Crystal	Space group	System	Functional	Result
Mo2N	P-31m	-	PBEsol	density of states within about 0.2 eV of the Fermi level 0.638 states/eV per atom
Mg2Cd3Se5	I-4m2	+1% biaxial strain in the (001) plane	r2SCAN	lattice constant a 4.336 Å; lattice constant c 29.71 Å; density 4.642 g/cm³; mean distance to the nearest neighbour 2.613 Å; shortest distance from Cd to its first shell of neighbours 2.656 Å; longest distance from Cd to its first shell of neighbours 2.660 Å